Calculated properties

Task: estimate the DFT-PBEsol result for FeCo2NiSi8 [P4/mmm] (at 4 GPa).
Answer: cell parameter a 5.293 Å, c-axis length 5.293 Å, ρ_calc 5.118 g/cm³, average nearest-neighbour interatomic distance 2.284 Å and average of the 8 shortest interatomic distances from the Fe site 2.280 Å